First-principles data

r²SCAN+rVV10 predicts that a free-standing (110) film of 4 cation layers cut from rutile (P42/mnm) SnO2 (2×1 cell, with 1 × (3 O replaced by 2 N) on each face per 43 Å² cell) (remark: not checked against measurements) has a surface stress f along the 6.40 Å cell axis (f > 0 for tension) of 0.10 N/m, a surface stress component perpendicular to the 6.40 Å axis (positive in tension) of 1.66 N/m and a shear surface stress abs(f12) (axis 1 along the 6.40 Å lattice vector) of 0.52 N/m.